1. α-cristobalite SiO2(101) with 4.9 single silanols per nm², band of the O-H stretch of weakly hydrogen-bonded OH bonded to Si (the higher in wavenumber of 2 such; 2 modes per cell) at the reacting site after the step Sn-O-H* + HfCl4 → Sn-O-HfCl3* + HCl (earlier: SnCl4 binds at O-H and loses Cl as HCl, then H2O replaces the grafted group's Cl with OH, releasing HCl (three times)), 1.6 nm² cell: GGA-PBEsol (remark: not checked against measurements; the product may have lower forms) infrared intensity (per cell, field normal to the surface) 19 km/mol